Computed values

Calculations on Na2FeGeO4 in Pmn21 with PBE+U yield a net spin moment of 0.50 Bohr magnetons per atom.
With PBEsol, we obtain for SnGeSi2O8 in P1 a calculated electronic band gap of 2.94 eV.